Simulation summary

a shorted capacitor of polar (Pca21) ZrO2 (001) between Mo(110) electrodes, 8 cation planes thick, bcc Mo strained to fit the film, abrupt single-domain model, polarization counted from cubic fluorite, with 1/2 F added for each outermost cation at its top interface, polarized toward the top interface by LDA on r2SCAN+rVV10 geometries (remark: not checked against measurements; includes any change in the interface's reconstruction) => energy change from the stoichiometric interface (relative to F2 at 0 K, uncorrected) -4.29 eV per F added